Computed values

We ran PET-MAD-S 1.6 (machine-learned potential) on monoclinic Sc₂GeHfO₇ (Cm) ((001) biaxial strain, ε∥ = +2%, ε⊥ = 0) and found that its energy relative to the unstrained cell is 10.70 meV/atom and its mean in-plane stress, positive in tension is 6.104 GPa. When zeta-Nb₄C₃ (-0.5% [11-20] uniaxial strain) is calculated with MACE-MPA-0 (machine-learned potential) (remark: doubtful: the cells may differ in a second way, such as a distortion that only some of them made, so their differences needn't come from the stated change), the energy relative to the unstrained cell is -0.156 meV/atom and the uniaxial stress, positive in tension is -1.391 GPa. When cubic LiMgAs (F-43m) (+1.5% strain along the [001] axis, no transverse cell relaxation) is calculated with PBE+D2, the energy relative to the unstrained cell is 1.260 meV/atom and the uniaxial stress, positive in tension is 1.400 GPa. We ran MACE-MPA-0 (machine-learned potential) on orthorhombic TaW₃C₂N₂ (Pmm2) (+2% (001) biaxial strain) and found that its energy relative to the unstrained cell is 16.45 meV/atom and its mean in-plane stress, positive in tension is 12.35 GPa. We ran MACE-MPA-0 (machine-learned potential) on orthorhombic RuNbO₄ (Cmmm) (-0.8% [100] uniaxial strain) and found that its energy relative to the unstrained cell is 0.642 meV/atom and its uniaxial stress, positive in tension is -2.195 GPa. When Rb8SnGeS8 (F-43m) (+1% uniaxial strain along [001]) is calculated with MACE-MPA-0 (machine-learned potential), the energy relative to the unstrained cell is 0.182 meV/atom and the uniaxial stress, positive in tension is 0.163 GPa. We ran GGA-PBE on orthorhombic ordered Cd₀.₂₅Zn₀.₇₅Se₀.₁₂₅S₀.₆₂₅Te₀.₂₅ (Cmm2) (-1% (001) biaxial strain) and found that its energy relative to the unstrained cell is 1.193 meV/atom and its mean in-plane stress, positive in tension is -0.692 GPa. When monoclinic ScGa₂AlO₆ (Cm) (+1.5% (100) biaxial strain) is calculated with GGA-PBE, the energy relative to the unstrained cell is 1.810 meV/atom and the mean in-plane stress, positive in tension is 1.388 GPa. When cubic Ba₃NAs (Pm-3m) (+1% strain along the [111] axis, no transverse cell relaxation) is calculated with PET-OMat-S (machine-learned potential), the energy relative to the unstrained cell is 0.698 meV/atom and the uniaxial stress, positive in tension is 0.676 GPa. When rutile-type silica (+4.5% [001]/[110] shear strain) is calculated with GGA-PBE, the energy relative to the unstrained cell is 11.68 meV/atom and the shear stress is 10.33 GPa. We ran EAM (force field) on Ti2Ag (I4/mmm) (+2% biaxial strain in the (001) plane) and found that its energy relative to the unstrained cell is 3.187 meV/atom and its mean in-plane stress, positive in tension is 1.278 GPa. We ran GGA-PBE on wurtzite magnesium telluride (-2% (11-20) biaxial strain) and found that its energy relative to the unstrained cell is 4.265 meV/atom and its mean in-plane stress, positive in tension is -0.956 GPa. When tetradymite-type Sb2SeTe2 (R-3m) (-1.5% uniaxial strain along [11-20]) is calculated with PBE+D3(BJ), the energy relative to the unstrained cell is 1.283 meV/atom and the uniaxial stress, positive in tension is -0.920 GPa. When monoclinic TiSiO₄ (titanium orthosilicate) (P2) (-1.5% (100) biaxial strain) is calculated with MACE-MPA-0 (machine-learned potential), the energy relative to the unstrained cell is 1.160 meV/atom and the mean in-plane stress, positive in tension is -0.788 GPa. We ran r²SCAN on trigonal ordered GaAs₀.₈₇₅P₀.₁₂₅ (P3m1) (-2.4% (0001) biaxial strain) and found that its energy relative to the unstrained cell is 15.41 meV/atom and its mean in-plane stress, positive in tension is -4.786 GPa. When trigonal TiSnS₄ (P3m1) (+2% (0001) biaxial strain) is calculated with PBE+D3(BJ), the energy relative to the unstrained cell is 7.601 meV/atom and the mean in-plane stress, positive in tension is 2.976 GPa. When SiGe (P3m1) (+1.2% uniaxial strain along [11-20]) is calculated with PET-OMat-S (machine-learned potential), the energy relative to the unstrained cell is 1.195 meV/atom and the uniaxial stress, positive in tension is 1.494 GPa. When trigonal ordered In₀.₅Ga₀.₅As (P3m1) (+3% (11-20) biaxial strain) is calculated with GFN1-xTB (tight binding), the energy relative to the unstrained cell is 14.85 meV/atom and the mean in-plane stress, positive in tension is 3.115 GPa. When tiemannite (mercury selenide) ((111) biaxial strain, ε∥ = +2.4%, ε⊥ = 0) is calculated with r2SCAN+rVV10, the energy relative to the unstrained cell is 11.54 meV/atom and the mean in-plane stress, positive in tension is 2.574 GPa. When hexagonal ordered Ge₀.₅Si₀.₅O₂ (P6₃) (-1% (0001) biaxial strain) is calculated with MACE-MPA-0 (machine-learned potential), the energy relative to the unstrained cell is 0.796 meV/atom and the mean in-plane stress, positive in tension is -0.759 GPa. We ran PET-MAD-S 1.6 (machine-learned potential) on shandite-type Ni₃In₂S₂ (+3% strain along the [0001] axis, no transverse cell relaxation) and found that its energy relative to the unstrained cell is 5.904 meV/atom and its uniaxial stress, positive in tension is 3.705 GPa. When monoclinic LaLuO₃ (lanthanum lutetium oxide) (C2/m) (+1% [100] uniaxial strain) is calculated with r²SCAN, the energy relative to the unstrained cell is 0.344 meV/atom and the uniaxial stress, positive in tension is 1.029 GPa. When hexagonal Cu₃S₂Se (P-6m2) ((0001) biaxial strain, ε∥ = -4.5%, ε⊥ = 0) is calculated with SevenNet-l3i5 (machine-learned potential), the energy relative to the unstrained cell is 53.83 meV/atom and the mean in-plane stress, positive in tension is -12.14 GPa. We ran GFN1-xTB (tight binding) on wurtzite gallium nitride ((0001) biaxial strain, ε∥ = +3%, ε⊥ = 0) and found that its energy relative to the unstrained cell is 16.16 meV/atom and its mean in-plane stress, positive in tension is 6.143 GPa. We ran GGA-PBEsol on tetragonal BiVO₄ (bismuth vanadate) (P4/nbm) ((001) biaxial strain, ε∥ = +2%, ε⊥ = 0) and found that its energy relative to the unstrained cell is 8.065 meV/atom and its mean in-plane stress, positive in tension is 4.974 GPa. We ran revTPSS on SnSi2C3 (P3m1) (-2% biaxial strain in the (0001) plane) and found that its energy relative to the unstrained cell is 13.84 meV/atom and its mean in-plane stress, positive in tension is -8.876 GPa. We ran CHGNet 0.3.0 (machine-learned potential) on rhombohedral La₂FeAlO₆ (R-3) (-1.5% (0001) biaxial strain) (remark: not the ground state) and found that its energy relative to the unstrained cell is 5.204 meV/atom and its mean in-plane stress, positive in tension is -4.600 GPa. When orthorhombic tungsten monoboride (+1.5% [001] uniaxial strain) is calculated with MACE-MPA-0 (machine-learned potential), the energy relative to the unstrained cell is 3.256 meV/atom and the uniaxial stress, positive in tension is 6.564 GPa. When TiSiC2 (P3m1) (-2.4% uniaxial strain along [1-100], other dimensions held) is calculated with MACE-MPA-0 (machine-learned potential), the energy relative to the unstrained cell is 6.446 meV/atom and the uniaxial stress, positive in tension is -7.262 GPa. When tetragonal zirconia (+2.4% [001] uniaxial strain) is calculated with MACE-MPA-0 (machine-learned potential), the energy relative to the unstrained cell is 4.956 meV/atom and the uniaxial stress, positive in tension is 5.322 GPa. When tetragonal ordered Hf₀.₂₅Zr₀.₇₅O₂ (P-4m2) (-2.4% strain along the [001] axis, no transverse cell relaxation) is calculated with MACE-MPA-0 (machine-learned potential), the energy relative to the unstrained cell is 6.360 meV/atom and the uniaxial stress, positive in tension is -7.629 GPa. When a nanosheet of MnBr₂ (manganese(II) bromide) (+0.5% in-plane biaxial strain) is calculated with MACE-MPA-0 (machine-learned potential), the energy relative to the unstrained cell is 0.303 meV/atom and the mean in-plane stress, positive in tension is 0.219 N/m.